DFT results

We ran r²SCAN+rVV10 on a ferroelectric Pca2_1 Hf₀.₅Zr₀.₅O₂(001) film sandwiched between Ru(0001) electrodes under short-circuit conditions (8 cation planes thick, ordered alloy, hcp Ru strained to fit the film, abrupt single-domain model, polarization counted from cubic fluorite, polarized from bottom to top, with one O vacancy in the outermost layer at the top interface, one per 79 Å², neutral cell, planes counted from the interface that the polarization points away from) (remark: not checked against measurements; the electrode is strained by up to 5.9%) and found that its defect-induced band-edge shift in cation plane 7 (referenced to EF) is -0.12 eV and its defect-induced band-edge shift in cation plane 8 (referenced to EF) is -0.08 eV.
When a shorted MIM capacitor with a wurtzite Al₀.₆₇Sc₀.₃₃N(0001) dielectric and Al(111) electrodes (8 cation planes thick, ordered alloy with zigzag chains of the rarer cation, fcc Al strained to fit the film, abrupt single-domain model, polarized from bottom to top, with one N vacancy in the layer of cation plane 4 from the bottom, one per 55 Å², neutral cell, planes counted from the interface that the polarization points away from) is calculated with r²SCAN+rVV10 (remark: not checked against measurements; an electrode reconstructed), the defect-induced band-edge shift in cation plane 7 (referenced to EF) is -0.19 eV and the defect-induced band-edge shift in cation plane 8 (referenced to EF) is -0.04 eV.